DFT results

Formula	Space group	Case	Method	Result	observed
TiMoN2	P-3m1	-	PET-OMat-S (machine-learned potential)	bulk modulus B0 299 GPa	-
t-HfO2	-	biaxially strained by -3.6% in the (001) plane, cell otherwise fixed	HSE06@PBE	calculated Eg 6.31 eV	unstrained HfO2 (phase not stated): band gap = 5.5 eV (approximate)